Relaxed structures from a DFT study of the reaction O-H* + Sn(NMe2)4 → O-Sn(NMe2)3* + HNMe2 (first ligand exchange) on hydroxylated monoclinic ZrO2(-111), with 2.3 terminal OH, 2.3 bridging OH and 2.3 H2O per nm²

They can include metastable forms and reference structures, such as a clean host or a free molecule. Learned potentials proposed many of the starting structures, and made any amorphous part.

A slab (C6H41N3O84SnZr36), relaxed in r2SCAN+rVV10 with the first 54 atoms held:
171
Lattice="11.9703 0 0 -4.9808 11.1149 0 0 0 30" pbc="T T F"
H 5.86 0.413 6.001
H 0.212 4.119 6
H 6.529 7.819 6
H 2.756 1.686 6.136
H 9.077 5.382 6.142
H 3.428 9.094 6.138
O 3.111 2.58 6.241
H 2.304 3.185 6.204
O -2.541 6.278 6.242
H 8.622 6.88 6.203
O 3.781 9.988 6.242
H 2.974 10.592 6.203
O 6.649 0.411 6.551
O 0.999 4.117 6.552
O 7.317 7.815 6.551
H 7.423 2.475 6.791
H 1.771 6.178 6.793
H -3.879 9.885 6.791
O 7.936 3.178 7.227
O 2.284 6.882 7.227
O -3.366 10.587 7.227
O 10.723 0.509 7.805
O 5.073 4.215 7.805
O -0.578 7.92 7.805
O 4.259 0.51 7.94
O -1.391 4.214 7.941
O 4.928 7.92 7.941
Zr 9.599 2.321 8.351
Zr 3.822 2.596 8.441
Zr 3.948 6.026 8.35
Zr -1.828 6.301 8.441
Zr -1.702 9.731 8.35
Zr 4.492 10.006 8.441
O 8.315 0.715 8.514
O 2.665 4.42 8.515
O -2.986 8.125 8.513
Zr 6.312 0.16 8.611
O 1.773 2 8.566
Zr 0.662 3.865 8.612
O 8.094 5.705 8.568
Zr 6.982 7.569 8.611
O 2.442 9.41 8.565
Zr 0.514 0.441 8.912
Zr 6.833 4.146 8.912
Zr 1.183 7.851 8.912
O 5.869 2.146 9.228
O 0.219 5.851 9.228
O 6.539 9.556 9.228
O -0.573 2.288 9.497
O 5.747 5.994 9.497
O 0.096 9.698 9.497
O 8.567 3.174 9.825
O 2.917 6.88 9.825
O -2.733 10.584 9.825
O 3.767 2.867 10.484
O -1.882 6.601 10.501
O 4.437 10.297 10.491
O 6.664 0.188 10.884
O 1.023 3.894 10.88
O 7.348 7.609 10.879
O 0.22 0.324 11.047
O 6.546 4.044 11.045
O 0.892 7.757 11.05
Zr 5.521 2.032 11.389
Zr -0.142 5.754 11.407
Zr 6.194 9.45 11.398
Zr -0.256 2.331 11.649
Zr 6.063 6.056 11.649
O 4.916 7.873 11.645
O 4.254 0.45 11.718
O -1.399 4.159 11.658
Zr 0.402 9.759 11.72
O 9.733 1.727 11.82
Zr 8.592 3.553 11.837
O 4.086 5.449 11.828
Zr 2.933 7.28 11.834
O -1.57 9.138 11.821
Zr -2.707 10.935 11.862
Zr 2.824 3.863 12.043
Zr 8.469 0.143 12.067
Zr -2.824 7.561 12.099
O 1.803 1.82 12.45
O 8.116 5.572 12.449
O 2.435 9.283 12.467
O 7.306 1.989 12.597
O 1.664 5.723 12.586
O -3.992 9.402 12.621
O 4.592 3.026 12.946
O -1.067 6.725 12.997
O 5.232 10.398 12.983
O -0.264 2.652 13.667
O 6.083 6.449 13.672
O 0.339 10.004 13.793
O 8.912 3.576 13.969
O 3.244 7.32 13.985
O -2.356 10.932 14.115
O 8.11 0.047 14.228
O 2.468 3.764 14.155
O -3.133 7.488 14.279
Zr 1.486 1.742 14.558
Zr 7.814 5.452 14.56
Zr 2.131 9.157 14.604
Zr 7.681 2.022 14.838
O 0.02 5.122 14.833
Zr 2.022 5.71 14.821
O 0.236 0.182 14.918
O 6.572 3.898 14.87
Zr -3.657 9.419 14.943
O 5.662 1.48 14.972
Zr 4.518 3.345 14.96
O 6.337 8.879 14.991
Zr 5.171 10.712 15.02
Zr -1.273 3.56 15.138
Zr -1.095 6.938 15.083
Zr 5.025 7.295 15.14
O 0.944 7.548 15.079
Zr -0.601 11.075 15.352
O 9.714 1.667 15.545
O 4.08 5.4 15.506
O 3.267 1.795 15.579
O 9.55 5.34 15.624
O 3.932 9.097 15.681
O -1.549 8.977 15.921
O 0.409 2.73 16.23
O 6.688 6.397 16.271
O 1.204 10.219 16.264
H 0.942 3.469 16.608
H 7.2 7.076 16.738
H 1.73 10.938 16.655
O 1.745 5.098 16.832
O 7.347 1.856 16.916
O -3.891 9.303 16.986
O -0.551 6.307 17.134
H 6.076 2.852 17.216
O 5.256 3.438 17.187
H 5.598 4.345 17.21
H 0.353 5.905 17.196
O 5.875 10.747 17.221
H 11.164 0.543 17.329
H 2.558 5.084 17.345
H 6.712 10.182 17.257
H 8.15 1.873 17.446
H 1.732 0.922 17.511
N 3.702 0.133 17.751
H 2.965 2.112 17.929
H -0.689 7.027 17.89
H 0.937 8.824 18.045
Sn -2.193 9.355 18.044
C 2.628 1.091 18.11
H 0.687 10.887 18.483
H 5.132 1.454 18.552
C 4.819 0.417 18.678
N -0.809 8.033 18.921
C 0.62 8.34 18.969
H 1.186 7.403 19.065
H 6.799 9.194 19.116
H 2.356 0.983 19.166
H 4.512 0.293 19.723
H 0.882 8.974 19.825
N -3.226 9.541 19.813
H -0.76 6.248 20.017
C 7.315 9.656 19.955
H 6.966 10.701 20.032
H -2.303 7.13 20.106
C -1.22 7.243 20.079
H 6.984 9.143 20.871
H -1.453 9.847 20.895
H -0.906 7.699 21.024
C -2.534 9.956 21.006
H -2.731 11.011 21.268
H -2.836 9.353 21.877

A slab (C6H41N3O84SnZr36), relaxed in r2SCAN+rVV10 with the first 54 atoms held:
171
Lattice="11.9703 0 0 -4.9808 11.1149 0 0 0 30" pbc="T T F"
H 5.86 0.413 6.001
H 0.212 4.119 6
H 6.529 7.819 6
H 2.756 1.686 6.136
H 9.077 5.382 6.142
H 3.428 9.094 6.138
O 3.111 2.58 6.241
H 2.304 3.185 6.204
O -2.541 6.278 6.242
H 8.622 6.88 6.203
O 3.781 9.988 6.242
H 2.974 10.592 6.203
O 6.649 0.411 6.551
O 0.999 4.117 6.552
O 7.317 7.815 6.551
H 7.423 2.475 6.791
H 1.771 6.178 6.793
H -3.879 9.885 6.791
O 7.936 3.178 7.227
O 2.284 6.882 7.227
O -3.366 10.587 7.227
O 10.723 0.509 7.805
O 5.073 4.215 7.805
O -0.578 7.92 7.805
O 4.259 0.51 7.94
O -1.391 4.214 7.941
O 4.928 7.92 7.941
Zr 9.599 2.321 8.351
Zr 3.822 2.596 8.441
Zr 3.948 6.026 8.35
Zr -1.828 6.301 8.441
Zr -1.702 9.731 8.35
Zr 4.492 10.006 8.441
O 8.315 0.715 8.514
O 2.665 4.42 8.515
O -2.986 8.125 8.513
Zr 6.312 0.16 8.611
O 1.773 2 8.566
Zr 0.662 3.865 8.612
O 8.094 5.705 8.568
Zr 6.982 7.569 8.611
O 2.442 9.41 8.565
Zr 0.514 0.441 8.912
Zr 6.833 4.146 8.912
Zr 1.183 7.851 8.912
O 5.869 2.146 9.228
O 0.219 5.851 9.228
O 6.539 9.556 9.228
O -0.573 2.288 9.497
O 5.747 5.994 9.497
O 0.096 9.698 9.497
O 8.567 3.174 9.825
O 2.917 6.88 9.825
O -2.733 10.584 9.825
O 3.793 2.933 10.497
O -1.868 6.626 10.482
O 4.446 10.326 10.493
O 6.687 0.228 10.872
O 1.033 3.902 10.878
O 7.347 7.613 10.871
O 0.221 0.34 11.049
O 0.885 7.755 11.047
O 6.541 4.032 11.055
Zr 5.516 2.046 11.407
Zr -0.127 5.748 11.39
Zr 6.189 9.456 11.39
O 4.233 0.456 11.543
O -1.409 4.158 11.604
O 4.911 7.876 11.619
Zr -0.26 2.35 11.656
Zr 6.063 6.054 11.658
Zr 0.417 9.777 11.657
Zr 8.591 3.562 11.843
Zr -2.697 10.979 11.847
O 9.733 1.742 11.871
O 4.102 5.443 11.895
Zr 2.93 7.298 11.853
O -1.533 9.146 11.922
Zr 8.46 0.146 12.084
Zr 2.829 3.858 12.077
Zr -2.83 7.553 12.065
O 1.795 1.871 12.43
O 8.112 5.565 12.43
O 2.433 9.308 12.432
O 1.668 5.711 12.579
O -3.984 9.413 12.596
O 7.304 1.998 12.67
O 4.556 2.887 13.033
O -1.129 6.619 12.972
O 5.226 10.399 12.982
O -0.215 2.776 13.68
O 6.117 6.489 13.664
O 0.508 10.429 13.659
O 8.95 3.645 14.004
O 3.279 7.387 13.987
O -2.354 11.053 13.994
O 2.459 3.796 14.234
O -3.186 7.458 14.219
O 8.137 0.087 14.272
Zr 1.559 1.774 14.555
Zr 7.829 5.483 14.576
O 0.866 7.614 14.628
Zr 2.132 9.238 14.647
O 6.544 3.898 14.756
Zr 2.028 5.8 14.811
Zr -3.605 9.462 14.812
O 0.272 0.22 14.87
Zr 7.739 2.068 14.86
Zr -1.128 7.033 15.002
O 6.358 8.914 14.952
Zr 5.221 10.721 15.012
Zr 4.519 3.422 15.067
O 0.053 5.203 15.075
Zr 5.053 7.343 15.125
Zr -1.238 3.62 15.161
Zr -0.539 10.953 15.238
O 4.091 5.443 15.421
O -1.582 9.102 15.444
O 9.742 1.696 15.529
O 3.332 1.751 15.609
O 5.849 1.513 15.71
O -2.38 5.422 15.694
O 3.957 9.139 15.708
O 0.973 9.887 16.178
O 0.405 2.675 16.283
O 6.695 6.419 16.26
H 7.223 7.112 16.698
H 0.925 3.33 16.768
O 1.862 5.916 16.891
O -3.921 9.127 16.882
O 7.751 2.644 16.986
H 0.108 8.27 16.957
O -0.277 7.381 17.119
H 11.468 0.557 17.205
O 5.033 3.699 17.184
H 0.527 6.79 17.229
H 6.837 10.144 17.228
O 6.067 10.798 17.209
H 2.832 0.14 17.33
H 5.551 4.514 17.25
H 8.705 0.353 17.353
H 2.67 5.81 17.401
H -3.12 9.092 17.413
H 8.558 2.49 17.485
H 1.594 10.522 17.596
H -0.675 10.362 17.847
Sn 5.97 2.002 17.944
H 2.48 2.43 18.148
C -1.417 11.107 18.154
C 8.384 0.002 18.326
N 1.937 11.108 18.393
H 3.804 10.113 18.471
N 4.169 1.214 18.59
H 7.664 4.417 18.657
C 3.161 2.18 18.978
H -2.003 10.637 18.963
H 8.781 0.669 19.094
H 3.62 3.106 19.323
C 7.159 4.224 19.605
N 6.676 2.858 19.68
H 6.35 4.97 19.712
H 1.845 9.462 19.711
C 1.519 10.505 19.673
H 2.551 1.777 19.799
H 0.441 10.563 19.789
H 7.877 4.422 20.413
H 1.988 11.053 20.489
H 5.446 1.687 20.924
C 5.963 2.646 20.925
H 5.204 3.425 21.118
H 6.658 2.665 21.777

A slab (C6H41N3O84SnZr36), relaxed in r2SCAN+rVV10 with the first 54 atoms held:
171
Lattice="11.9703 0 0 -4.9808 11.1149 0 0 0 30" pbc="T T F"
H 5.86 0.413 6.001
H 0.212 4.119 6
H 6.529 7.819 6
H 2.756 1.686 6.136
H 9.077 5.382 6.142
H 3.428 9.094 6.138
O 3.111 2.58 6.241
H 2.304 3.185 6.204
O -2.541 6.278 6.242
H 8.622 6.88 6.203
O 3.781 9.988 6.242
H 2.974 10.592 6.203
O 6.649 0.411 6.551
O 0.999 4.117 6.552
O 7.317 7.815 6.551
H 7.423 2.475 6.791
H 1.771 6.178 6.792
H -3.879 9.885 6.791
O 7.936 3.178 7.227
O 2.284 6.882 7.227
O -3.366 10.587 7.227
O 10.723 0.509 7.805
O 5.073 4.215 7.805
O -0.578 7.92 7.805
O 4.259 0.51 7.94
O -1.391 4.214 7.941
O 4.928 7.92 7.941
Zr 9.599 2.321 8.351
Zr 3.822 2.596 8.441
Zr 3.948 6.026 8.35
Zr -1.828 6.301 8.441
Zr -1.702 9.731 8.35
Zr 4.492 10.006 8.441
O 8.315 0.715 8.514
O 2.665 4.42 8.515
O -2.986 8.125 8.513
Zr 6.312 0.16 8.612
O 1.773 2 8.566
Zr 0.662 3.864 8.612
O 8.094 5.704 8.568
Zr 6.982 7.569 8.612
O 2.442 9.41 8.565
Zr 0.514 0.441 8.912
Zr 6.834 4.146 8.912
Zr 1.183 7.85 8.912
O 5.869 2.146 9.228
O 0.219 5.851 9.228
O 6.539 9.556 9.228
O -0.573 2.288 9.497
O 5.747 5.994 9.497
O 0.096 9.698 9.497
O 8.567 3.174 9.825
O 2.917 6.88 9.825
O -2.733 10.584 9.825
O 3.775 2.896 10.488
O -1.883 6.6 10.485
O 4.452 10.321 10.508
O 6.686 0.199 10.89
O 1.023 3.898 10.867
O 7.343 7.632 10.885
O 0.889 7.744 11.047
O 0.224 0.328 11.053
O 6.539 4.044 11.053
Zr 5.528 2.042 11.396
Zr -0.13 5.743 11.383
Zr 6.17 9.461 11.424
O 4.243 0.462 11.639
O 4.908 7.86 11.619
Zr 0.416 9.757 11.645
Zr -0.257 2.342 11.656
O -1.402 4.166 11.655
Zr 6.062 6.067 11.687
Zr 8.582 3.58 11.849
Zr 2.947 7.252 11.849
O -1.578 9.155 11.844
Zr -2.711 10.973 11.84
O 9.742 1.735 11.864
O 4.096 5.433 11.866
Zr 8.499 0.14 12.11
Zr 2.819 3.843 12.067
Zr -2.841 7.557 12.062
O 1.787 1.859 12.445
O 8.089 5.592 12.439
O 2.475 9.258 12.439
O 7.318 2.006 12.611
O 1.655 5.688 12.595
O -4.008 9.411 12.675
O 4.56 2.991 12.975
O -1.088 6.716 12.952
O 5.26 10.34 13.052
O -0.244 2.686 13.679
O 6.086 6.525 13.724
O 0.447 10.139 13.651
O 8.89 3.663 13.985
O 3.256 7.265 14.005
O -2.408 11.044 13.998
O 2.46 3.736 14.227
O -3.177 7.478 14.234
O 8.124 0.063 14.254
Zr 1.481 1.761 14.599
Zr 7.787 5.513 14.635
Zr 2.184 9.162 14.551
Zr 7.671 2.057 14.826
Zr 2.007 5.72 14.829
Zr -3.574 9.447 14.84
O 5.662 1.476 14.904
O 6.545 3.894 14.937
O 0.015 5.191 14.873
O 0.925 7.605 14.922
O 0.252 0.165 15.038
Zr 4.509 3.283 15.017
Zr -1.119 7.003 14.973
Zr -1.287 3.616 15.123
Zr -0.578 11.015 15.12
Zr 5.17 10.773 15.192
Zr 4.991 7.204 15.309
O -1.509 9.101 15.417
O 9.718 1.77 15.477
O 4.042 5.34 15.568
O 6.453 8.907 15.642
O 3.959 9.076 15.554
O 3.256 1.682 15.684
O -2.357 5.424 15.683
O 6.827 6.392 16.237
O 1.076 10.149 16.247
O 0.392 2.787 16.253
H 1.594 10.89 16.628
H 0.894 3.519 16.658
O 7.315 1.622 16.871
O 1.583 5.448 16.898
O -3.399 9.076 16.997
H 6.009 2.504 17.242
O 5.195 3.102 17.234
O -0.414 7.12 17.217
H 0.052 7.971 17.188
H -2.502 8.803 17.224
H 0.337 6.441 17.251
O 4.995 11.012 17.279
H 10.232 0.816 17.418
H 8.096 1.44 17.403
H 5.535 3.981 17.438
H 2.347 5.445 17.481
Sn 6.965 7.937 17.608
N 4.864 7.381 17.739
H 2.806 7.802 17.917
H 3.832 9.234 17.87
H 0.645 0.116 17.985
H 7.675 4.988 18.105
H 3.97 5.511 18.224
C 3.768 8.219 18.247
H 5.735 5.538 18.262
H 9.354 5.382 18.43
H 5.735 10.12 18.422
C 4.843 6.119 18.484
C 8.331 5.473 18.828
N 7.953 6.857 19.048
N 6.545 9.719 18.964
C -4.484 10.857 18.995
H 3.746 8.231 19.343
H -1.992 7.421 19.392
H -3.522 10.558 19.408
H 0.077 0.543 19.613
H 4.829 6.285 19.568
H 8.283 4.911 19.773
C -2.997 7.528 19.83
H -3.206 8.593 19.926
H 5.629 8.372 20.31
C 6.124 9.34 20.322
H 5.444 10.091 20.735
H -2.953 7.112 20.848
H 6.995 9.261 20.971

A slab (C6H41N3O84SnZr36), relaxed in r2SCAN+rVV10 with the first 54 atoms held:
171
Lattice="11.9703 0 0 -4.9808 11.1149 0 0 0 30" pbc="T T F"
H 5.86 0.413 6.001
H 0.212 4.119 6
H 6.529 7.819 6
H 2.756 1.686 6.136
H 9.077 5.382 6.142
H 3.428 9.094 6.138
O 3.111 2.58 6.241
H 2.304 3.185 6.204
O -2.541 6.278 6.242
H 8.622 6.88 6.203
O 3.781 9.988 6.242
H 2.974 10.592 6.203
O 6.649 0.411 6.551
O 0.999 4.117 6.552
O 7.317 7.815 6.551
H 7.423 2.475 6.791
H 1.771 6.178 6.792
H -3.879 9.885 6.791
O 7.936 3.178 7.227
O 2.284 6.882 7.227
O -3.366 10.587 7.227
O 10.723 0.509 7.805
O 5.073 4.215 7.805
O -0.578 7.92 7.805
O 4.259 0.51 7.94
O -1.391 4.214 7.941
O 4.928 7.92 7.941
Zr 9.599 2.321 8.351
Zr 3.822 2.596 8.441
Zr 3.948 6.026 8.35
Zr -1.828 6.301 8.441
Zr -1.702 9.731 8.35
Zr 4.492 10.006 8.441
O 8.315 0.715 8.514
O 2.665 4.42 8.515
O -2.986 8.125 8.513
Zr 6.312 0.16 8.612
O 1.773 2 8.566
Zr 0.662 3.864 8.612
O 8.094 5.704 8.568
Zr 6.982 7.569 8.612
O 2.442 9.41 8.565
Zr 0.514 0.441 8.912
Zr 6.834 4.146 8.912
Zr 1.183 7.85 8.912
O 5.869 2.146 9.228
O 0.219 5.851 9.228
O 6.539 9.556 9.228
O -0.573 2.288 9.497
O 5.747 5.994 9.497
O 0.096 9.698 9.497
O 8.567 3.174 9.825
O 2.917 6.88 9.825
O -2.733 10.584 9.825
O 3.779 2.917 10.498
O -1.875 6.603 10.487
O 4.445 10.309 10.49
O 6.682 0.224 10.874
O 1.026 3.9 10.884
O 7.345 7.607 10.874
O 6.541 4.034 11.049
O 0.223 0.34 11.052
O 0.884 7.74 11.051
Zr 5.505 2.045 11.391
Zr -0.125 5.747 11.395
Zr 6.194 9.449 11.389
O 4.24 0.461 11.587
O -1.404 4.158 11.636
Zr -0.262 2.346 11.677
Zr 6.059 6.048 11.656
O 4.917 7.871 11.65
Zr 0.422 9.76 11.654
Zr 8.601 3.568 11.838
O 9.725 1.739 11.863
O 4.088 5.439 11.86
Zr 2.929 7.285 11.866
O -1.548 9.142 11.876
Zr -2.7 10.976 11.851
Zr 8.464 0.127 12.074
Zr 2.82 3.86 12.087
Zr -2.827 7.553 12.065
O 1.789 1.871 12.449
O 8.108 5.559 12.441
O 2.447 9.288 12.431
O 7.295 2.015 12.644
O 1.658 5.694 12.611
O -3.986 9.407 12.598
O 4.566 2.957 13.017
O -1.108 6.655 12.978
O 5.24 10.408 12.969
O 0.457 10.265 13.647
O -0.246 2.729 13.713
O 6.075 6.401 13.678
O 8.923 3.628 14.022
O 3.265 7.324 14
O -2.373 11.032 13.991
O 8.131 0.07 14.238
O -3.193 7.446 14.215
O 2.484 3.767 14.261
Zr 1.534 1.745 14.583
Zr 7.823 5.481 14.59
Zr 2.095 9.237 14.685
Zr 7.636 2.059 14.771
O 0.881 7.578 14.761
Zr -3.614 9.45 14.819
O 0.265 0.192 14.937
Zr 2.024 5.761 14.853
O 6.343 8.887 14.914
O 6.554 3.92 14.97
O 0.022 5.176 15.035
Zr -1.14 7.019 15.013
Zr 5.197 10.68 15
Zr 4.516 3.292 15.058
Zr 5.038 7.312 15.13
O 5.728 1.531 15.152
Zr -1.25 3.598 15.221
Zr -0.529 10.944 15.229
O 9.78 1.64 15.537
O -1.615 9.077 15.496
O 4.073 5.435 15.57
O 3.281 1.684 15.7
O -2.394 5.416 15.722
O 3.948 9.114 15.702
O 0.974 9.989 16.173
O 0.45 2.709 16.284
O 6.742 6.503 16.253
H 7.242 7.27 16.601
H 8.857 1.792 16.674
H 0.978 3.407 16.703
O 1.709 5.667 16.946
O -3.978 9.1 16.894
O 7.909 2.062 16.996
H 4.715 4.666 17.131
H 0.036 8.2 17.08
H 11.406 0.507 17.169
H 0.468 6.697 17.242
O -0.334 7.301 17.179
O 5.975 10.765 17.236
H 6.734 10.101 17.257
O 4.756 3.714 17.35
H -3.17 9.072 17.416
H 2.512 5.685 17.473
H 5.521 3.6 17.98
H 2.496 10.855 18.179
H -2.268 5.424 18.283
H 7.351 5.544 18.341
H -0.571 5.035 18.513
N 10.133 3.38 18.597
H 0.148 2.742 18.816
Sn 8.24 2.608 18.866
C -1.585 4.799 18.855
H 3.998 10.329 18.963
H 10.915 1.489 19.137
C 2.995 10.738 19.142
C -0.831 2.551 19.266
N 6.657 3.816 19.332
C 6.856 5.264 19.27
H 5.877 5.759 19.271
H 2.422 10.003 19.722
N 7.997 0.883 19.882
H -1.641 5.065 19.921
H 7.424 5.654 20.125
H -0.754 2.759 20.344
H 4.88 3.838 20.435
C 5.892 3.428 20.516
H 5.822 2.342 20.581
H 9.665 0.399 21.135
C 8.626 0.76 21.183
H 6.335 3.808 21.447
H 8.628 1.72 21.71
H 8.063 0.049 21.801
